Co (space group P6$_3$/mmc, #194), helium interstitial defect, ferromagnetic, energetically preferred site, He with 3 Co neighbors; RPBE; closest He-Co contact 1.73 angstrom; separation of the helium atom from the closest ideal He-neighboring cobalt lattice site 1.50 angstrom